r2SCAN meta-GGA predicts that InAl5As3Sb3 (P3m1) has an atomic volume of 27.0 Å³ per atom.